DFT results

HSE06-D3(BJ)//r2SCAN+rVV10 predicts that the reaction O-H* + Sn(OMe)4 → O-Sn(OMe)3* + MeOH (first ligand exchange) on α-Al2O3(0001) bearing 15.3 bridging OH per nm² (hydroxylated) (1.37 nm² supercell) (remark: r2SCAN+rVV10 missed its lab check on barriers) has an E_act (adsorbed reactants → TS) of 0.35 eV, a transition-state energy relative to the separated reactants of -1.73 eV and a transition-state energy relative to the adsorbed products of 0.32 eV.
RPBE on r2SCAN geometries predicts that Os solute in hafnium carbide (Fm-3m) (rich limits from the elemental reference phases or the onset of spontaneous vacancy formation, neglecting secondary compound phases) (remark: the same calculation in r2SCAN missed its lab check; this route is in doubt) has an equilibrium activation energy for diffusion by the Hf vacancy mechanism, relative to its most stable site (Hf-rich limit) of 11.11 eV and a C-rich equilibrium activation enthalpy of diffusion via V_Hf, with its most stable site as the zero of energy of 9.99 eV.
optB86b-vdW gives CdCl2 stacked parallel on ZrSe2 at the halfway registry between AbC AbC and AbC BcA (bottom-up stacking notation, uppercase anions, strained into a commensurate 1×1 cell) (remark: not checked against measurements; sensitive to the choice of valence shells) a ΔE relative to AbC AbC stacking of 18.73 meV per unit cell and a van der Waals gap (distance between facing atomic planes) of 3.166 Å.
RPBE ΔSCF on r2SCAN+rVV10 geometries predicts that a C atom (in a molecule with no bond to the surface; bonded to H and 2 C; one of 5 alike) of intact adsorbed aniline on Ru(0001), with a full layer of H in fcc hollows (coverage 0.99 per nm²) (remark: not checked against measurements) has a core-level C 1s binding-energy shift (relative to C bonded to H and 2 C in gaseous aniline, a mean over 5 such atoms, after adding the adsorbate-free surface's work function) of -1.14 eV.
r2SCAN+rVV10 gives BeO:Zn (50 cat%), layered hexagonal structure with the layers fixed flat (fully relaxed, single Be24Zn24O48 SQS) (remark: not checked against measurements) a relative energy (wurtzite phase = 0) of 245.5 meV per formula unit.
PBEsol on r2SCAN+rVV10 geometries gives a free-standing (001) slab of monoclinic (P21/c) Hf0.5Zr0.5O2 with 6 cation layers (Hf/Zr planar ordering, 2×1 surface supercell, bare, 2 Ga_Hf and 1 V_O per 53 Å² cell, dopants in the central layers) (remark: not checked against measurements; the doped film is only metastable) an E_sol(Ga) per Ga, β-Ga2O3 absorbed, monoclinic HfO2 expelled of 0.804 eV per Ga.
r2SCAN+rVV10 predicts that a surface In atom (bonded to 5 O, and to I of the adsorbate; 0.8 Å below the adsorbate-free surface's top heavy atom) beside reacted SiH2I2 (split into H2ISi (on O) and I (on In)) on (111)-oriented bixbyite In2O3 with a bare surface (at a coverage of 0.56/nm²) (remark: other products may be lower) has a shortest In–O bond length of 2.15 Å, a d_max(In–O) of 2.22 Å and a r(In_surf–I_ads) of 3.10 Å.
LAK on r2SCAN geometries gives a Ga atom (bonded to 4 O; 2.51 Å from the defect) at an O vacancy with one H 4.4 Å away (charge +1; as H on metal; the missing O was bonded to 1 In and 2 Ga; the metals nearest to the vacant site are Ga at 2.1 Å, Ga at 2.5 Å, In at 2.7 Å, In at 3.1 Å and Ga at 3.2 Å) in amorphous In-Ga oxide (In:Ga = 2:1) (remark: such values missed their lab check; a learned potential made the glass) a ⁷¹Ga C_Q of -19.0 MHz.